Simulation summary

Task: estimate the ωB97M-V//ωB97X-D3(BJ) result for the fragmentation of an isolated Co(SiH₃)(CO)₂ molecule into Co(SiH₃)(CO)⁻ and CO upon electron attachment (remark: not checked against measurements; a ground state's spin is unsure; spin-contaminated).
Answer: reaction threshold energy from thermochemistry at 0 K -0.60 eV

Q: What does r2SCAN give for an O atom (bonded to 1 In, 1 Ga and 1 Zn; 2.65 Å from the defect) at interstitial H (charge -1; as H on metal; nearest metals Ga at 1.8 Å, In at 2.0 Å, Zn at 2.3 Å, Ga at 2.9 Å and In at 3.2 Å) in amorphous InGaZnO4 (remark: not checked against measurements; a learned potential made the glass; usually not the lowest form at this charge; includes a lasting rearrangement of the glass; without the cell's charged background, about 0.2 eV higher per unit of positive charge; with the core hole its sign may differ)?
A: The initial-state O 1s core-level binding energy shift relative to the O average in the defect-free film is -0.08 eV and the O 1s BE shift (initial state only, same atom, defective minus pristine) is 0.06 eV.

Task: estimate the transition-state theory on HSE06-D3(BJ)//r2SCAN+rVV10 with a CCSD(T) cluster correction result for the reaction Si2H6(g) → SiH3* + SiH3* (dissociative adsorption) at the two atoms of one dimer (bare Si and bare Si) on otherwise Cl-passivated Si(001)-2×1 surface (2.36 nm² supercell) (remark: r2SCAN+rVV10 missed its lab check on barriers).
Answer: log k (base 10, s⁻¹) referenced to the adsorbed state, T = 800 °C 9.7 and log k (base 10, s⁻¹) referenced to the adsorbed state, T = 1000 °C 10.1

Task: estimate the RPBE//rev-vdW-DF2 result for iPr-dad adsorbed on Si-terminated NiSi2(111) (iPr-dad: 1,4-diisopropyl-1,4-diazabutadiene) (remark: the same calculation in rev-vdW-DF2 missed its lab check).
Answer: ΔE_ads (negative for stable adsorption) -0.89 eV and formation energy E_f with respect to gaseous CH₄, NH₃ and H₂ 8.71 eV

Q: What does scalar-relativistic CCSD(T) give for an isolated pair of neutral Rb and Xe atoms (lowest electronic state found, relative to the separate atoms) (remark: not checked against measurements)?
A: The interaction energy at a separation of 1.5 Å is 53.00 eV, the interaction energy at a separation of 1.6 Å is 39.58 eV, the interaction energy at a separation of 1.8 Å is 22.29 eV, the interaction energy at a separation of 2 Å is 12.51 eV, the interaction energy at a separation of 2.2 Å is 6.961 eV and the interaction energy at a separation of 2.4 Å is 3.824 eV.

Q: What does HSE06 give for interstitial hydrogen in amorphous indium gallium zinc oxide (In:Ga:Zn = 1:2:1) (5-site average, 1 In and 1 Ga neighboring the hydroxyl O, E_F = E_C, ½H₂ reference) (remark: a learned potential made the glass; not checked against measurements)?
A: The formation energy at charge +1 is -0.56 eV.

Q: What does a mean-field microkinetic model on optB88-vdW//rev-vdW-DF2 (worse than guessing on published processes) give for thermal atomic layer deposition of rhodium from Rh(cod)Cp and H₂O on the Rh(211) surface (doses: 10 Pa for 2 s then 100 Pa for 10 s, with 5 s purges, cod: 1,5-cyclooctadiene) (remark: this model missed its lab check; every site acts as a step edge in the model; the precursor already loosens a ligand as it lands; the model has no sink for the precursor's carbon, so any that stays limits growth; no sign that the precursor is stable)?
A: The maximum ALD window temperature in a 50–400 °C scan is 400 °C.

Q: What does rev-vdW-DF2//r2SCAN+rVV10 give for the reaction Ru(tmm)(CO)3 → Ru(tmm)(CO)2* + CO* (Ru(tmm)(CO)3 = tricarbonyl(trimethylenemethane)ruthenium) at a full inhibitor layer of iodoethane (bound by EtI → C2H4* + I* + ½ H2; 2.5 per nm²) on clean Ru(0001) surface (surface cell area 1.57 nm²) (remark: not checked against measurements; the inhibitors move aside, over an unknown barrier)?
A: The reaction energy with the products still adsorbed, referenced to the separated reactants is -0.96 eV.

Q: What does r2SCAN give for Co at the Σ13 (510)[001] symmetric tilt grain boundary in fcc Cu (1 solute atom per 0.98 nm²) (remark: not checked against measurements)?
A: The solute segregation energy at the fracture surface, lowest-energy site of both surfaces, relative to a substitutional site in bulk Cu (negative means attraction to the surface) is 0.02 eV.

Q: What does r2SCAN-D4//ωB97X-D3(BJ) give for the ion-pair process e⁻ + HfCl₃(NH₃) → [HfCl₃]⁻ + [NH₃]⁺ + e⁻ (gas phase) (remark: not checked against measurements)?
A: The reaction threshold energy from thermochemistry at 0 K is 9.84 eV.

Q: What does HSE06 (relaxed in HSE06) give for H interstitial in amorphous In-Ga-O (In:Ga = 2:1) (averaged across samples, E_F at the CBM, relative to half the H₂ energy) (remark: a learned potential made the glass; the activation energy is too high, to judge by measurements)?
A: The combined formation (lowest) and long-range migration energy, E_f + E_b, in the +1 charge state is 0.12 eV.

Task: estimate the B2GP-PLYP-D3(BJ)//ωB97X-D3(BJ) result for the gas-phase dissociative ionization e⁻ + MoCpH2 → MoCpH⁺ + H + 2 e⁻ (remark: not checked against measurements).
Answer: reaction threshold energy from thermochemistry at 0 K 8.99 eV

Task: estimate the r2SCAN result for an In atom (bonded to 6 O; 2.95 Å from the defect) at interstitial H (charge +1; as a hydroxyl; nearest metals Ga at 2.3 Å, Zn at 2.5 Å, Zn at 2.9 Å, In at 3.0 Å and In at 3.1 Å) in amorphous In-Ga-Zn-O (In:Ga:Zn = 2:2:1) (remark: not checked against measurements; a learned potential made the glass; without the cell's charged background, about 0.2 eV higher per unit of positive charge; with the core hole its sign may differ).
Answer: initial-state In 1s core-level binding energy shift relative to the In average in the defect-free film -0.33 eV and In 1s BE shift (initial state only, same atom, defective minus pristine) 0.10 eV

Task: estimate the ωB97M-V//ωB97X-D3(BJ) result for gaseous WF2Cl2 (name: dichlorodifluorotungsten).
Answer: W 5d character of the added electron's orbital in the geometry-optimised anion 76 %, Cl 3p character of the added electron's orbital in the geometry-optimised anion 17 %, W 6s character of the added electron's orbital in the geometry-optimised anion 5 % and √⟨r²⟩ of the excess-electron orbital at the anion's equilibrium structure 1.6 Å

Q: What does r2SCAN+rVV10 give for Sn-substituted Ruddlesden-Popper Sr₃Ti₂O₇ (2 Sn on Ti sites per 2 f.u.) (lowest-energy configuration found, relaxed to zero stress, space group P21/m) (remark: not checked against measurements)?
A: The effective co-ordination number of tin is 6, the greatest distance of any Sn atom from its ideal site is 0.04 Å, the average Ti bond length is 1.952 Å, the shortest bond distance involving titanium is 1.934 Å, the effective co-ordination number of titanium is 6 and the greatest distance of any Ti atom from its ideal site is 0.08 Å.

Q: What does a collision-limit estimate on ωB97M-V//PBE0-D3(BJ) give for the gas-phase reaction [Ta(OEt)5]2 → 2 Ta(OEt)5 (remark: not checked against measurements)?
A: The log10 of an upper bound on the high-pressure rate constant in s⁻¹ at 200 °C is 2.7, the log10 of an upper bound on the high-pressure rate constant in s⁻¹ at 300 °C is 5.9 and the log10 of an upper bound on the high-pressure rate constant in s⁻¹ at 400 °C is 8.2.

Task: estimate the r2SCAN+rVV10 result for a dangling bond on an As atom bonded to one Al, one Ga and one In, near the interface of Al₂O₃ with As-terminated In₀.₅Ga₀.₅As(001) (1.0 Å into the In0.5Ga0.5As from interface 2, the lower As-terminated (001) face of In0.5Ga0.5As against Al2O3, total charge 0, reaction: As-H + HF → As-F + H2) (remark: one path at one site in one model; an end point may not be fully relaxed; more than one step, with one saddle converged; not checked against measurements).
Answer: backward barrier 0.09 eV

Task: estimate the scalar-relativistic PBE0 result for a pair of neutral Ga and Lu atoms in vacuum (lowest-energy state found, zero impact parameter, as a function of c.m. collision energy) (remark: not checked against measurements).
Answer: r_min(E = 1000 eV) 0.655 Å and r_min(E = 3000 eV) 0.4789 Å

Task: estimate the B2GP-PLYP-D3(BJ)//ωB97X-D3(BJ) result for gaseous Pd(OH)2 (name: dihydroxopalladium) (remark: the singlet is spin-contaminated, so the true gap is probably about twice this).
Answer: singlet–triplet electronic energy gap (E_S − E_T) 0.16 eV

Task: estimate the rev-vdW-DF2 result for the surface dissociation step CH₂NH₂* + * → CH₂NH* + H* on N/Ti-terminated TiN(100).
Answer: d_TS(N-H), breaking bond 1.49 Å, abs(ν_imag) at the TS, rigid slab 401 cm^-1, net adsorbate charge at the transition state from Bader analysis -0.52 e and zero-point energy correction to the forward activation energy -0.17 eV

Task: estimate the transition-state theory on HSE06-D3(BJ)//r2SCAN+rVV10 result for Mo(CO)6 adsorbed on a full inhibitor layer of ethanethiol (bound by EtSH + OH* → C2H5S* + H2O; 4.5 per nm²), less one molecule per cell, on OH-terminated amorphous Al₂O₃ (7.2 OH nm⁻²) (1.11 nm² slab cell, gas phase at 10 Pa) (remark: not checked against measurements; one patch of a glass that a learned potential made; the slab has a lower form; with estimated vibrations).
Answer: lg θ_eq for molecular adsorption at 250 °C, with no reactions considered -6.1

Task: estimate the r2SCAN+rVV10 result for HNMe2 adsorbed on bare Pd(111) (coverage 0.95 per nm², intact) (remark: this method missed its lab check).
Answer: binding energy to the surface (negative if bound) -1.46 eV

Task: estimate the ωB97X-D3(BJ) result for the gas-phase oxidative addition Ru(CH2CHCHCH2)(CO)2 + HCl → RuH(CH2CHCHCH2)Cl(CO)2.
Answer: net charge on the Ru atom in reactant 1 by Hirshfeld partitioning 0.31 e, bond distance d(Cl–H) (reactant 2, reacting bond) 1.28 Å, MBO of the reacting Cl–H bond in reactant 2 0.99 and Hirshfeld charge of the chlorine atom in the second reactant -0.13 e

Q: What does r2SCAN-D4/SMD//B3LYP-D4 give for the aqueous Si(OSiH₃)(OH)F-OSiH₃ + H₃PO₄ reaction (Si–O cleavage, SiO₂ cluster model) (3 additional explicit water molecules, 1 M etchant, associative mechanism) (remark: this method missed its lab check)?
A: The relative Gibbs energy of the pre-reactive complex (25 °C, separated reactants as zero) is 5.7 kJ/mol, the Gibbs energy change from the separated reactants to the first intermediate (adduct) at 25 °C is 31.2 kJ/mol, the ΔG of TS2 vs. separated reactants (H transfer, 25 °C) is 43.8 kJ/mol, the G(INT2, adduct) − G(separated reactants) at 25 °C is 48.9 kJ/mol, the free energy of the third transition state (Si-O bond breaking) with respect to the isolated reactants at 25 °C is 51.8 kJ/mol and the Gibbs free energy of the product complex relative to the separated reactants at 25 °C is 23.4 kJ/mol.

Task: estimate the r2SCAN result for a free-standing 1.9 nm thick (100) film of RuSi (Pm-3m) (13 atomic layers, both faces Si-terminated) (remark: not checked against measurements).
Answer: energy per atom relative to the bulk crystal at 0 K (excess atoms referenced to diamond-structure Si) 0.189 eV atom⁻¹ and 0 K surface excess energy per nominal area with a diamond-cubic silicon reservoir for off-stoichiometric atoms 2.32 J/m2

Task: estimate the transition-state theory on optB88-vdW//r2SCAN+rVV10 result for (ethylcyclopentadienyl)(pyrrolyl)ruthenium adsorbed on bare W(110) (1.13 nm² cell) (remark: not checked against measurements; crowded by its periodic images; the adsorbed molecule has a nearly broken bond).
Answer: activation energy of non-dissociative desorption at 250 °C (Arrhenius) 4.88 eV, lg(k_des/s⁻¹), molecular desorption, T = 150 °C -39.7, lg(k_des/s⁻¹), molecular desorption, T = 250 °C -28.6, lg(k_des/s⁻¹), molecular desorption, T = 350 °C -21.0 and lg(k_des/s⁻¹), molecular desorption, T = 450 °C -15.6

Task: estimate the r2SCAN with HSE06 band edges + a polaron self-interaction correction result for Sb on the Si site (SbSi) in sinoite (N₂OSi₂) (remark: a charge may not be stable; the host's gap may be too narrow; this method missed its lab check).
Answer: (0/-) thermodynamic transition level above the valence band edge 3.56 eV and (0/-) thermodynamic transition level below the conduction band edge 3.05 eV

Q: What does HISS give for B substituting for the Si atom at a dangling-bond site (three C back bonds) near the interface between SiO₂ and the polar faces of 4H-SiC (at a depth of 0.8 Å in 4H-SiC, measured from interface 1 between its Si face (0001) and SiO₂) (remark: one site in one model; not checked against measurements)?
A: The passivation reaction energy (negative if exothermic) exchanging atoms with α-rhombohedral B and Si (Fermi level at mid-gap of 4H-SiC) is -0.28 eV.

Q: What does B2GP-PLYP-D3(BJ)//ωB97X-D3(BJ) give for dissociative electron attachment to gas-phase WFCl₄ yielding WCl₄⁻ + F (remark: not checked against measurements)?
A: The reaction threshold energy from thermochemistry at 0 K is 2.25 eV.

Q: What does ωB97M-V/SMD//B3LYP-D4 give for H₂SO₄-induced Si–O bond scission in Si(CH₃)₃–OSiH₃ (low-k OSG cluster model) in water (3 additional explicit water molecules, 1 M preassociated etchant, direct pathway without adduct formation) (remark: this method missed its lab check)?
A: The ΔE_elec of the reactant complex vs. separated reactants is -41.6 kJ/mol, the electronic energy of the transition state relative to the separated reactants (Si-O forms, Si-O breaks and 2 H transfers) is 32.1 kJ/mol and the ΔE_elec of the product complex vs. separated reactants is -34.0 kJ/mol.

Task: estimate the r2SCAN+rVV10 result for monoclinic (P21/c) HfO2 (clamped to the polar phase's (001) plane at -1% biaxial strain, in its own lowest orientation).
Answer: monoclinic angle β 98.4 deg, volume/cation 33.63 Å3 and σ_∥ (mean in-plane stress, tensile positive) -5.3 GPa

Task: estimate the r2SCAN+rVV10 result for α-quartz SiO₂(0001) with initially 9.7 Q2 silanols (OH groups) per nm², after 5.6 HF per nm² have adsorbed (1.44 nm² supercell).
Answer: change in vacuum level on surface modification, aligned to the potential in the slab interior -0.07 eV